Pt2CuAl in Cmmm was studied in TM, where its atomic volume equals 13.6 Å^3/atom.